| formula | symmetry | system | functional | volume [Å³/atom] |
|---|---|---|---|---|
| cubic TlAgLu2 | No. 225 | at 4.5 gigapascals | PET-MAD-S 1.6 (machine-learned potential) | 22.3 |